Q: What does r²SCAN give for Cs2K4I5Br in Amm2?
A: The I–neighbour distance averaged over the 6 closest atoms is 3.672 Å.

Q: What does r²SCAN give for Ba4GeTeI2 in P2/m, No. 10?
A: The I–neighbour distance averaged over the 6 closest atoms is 3.749 Å.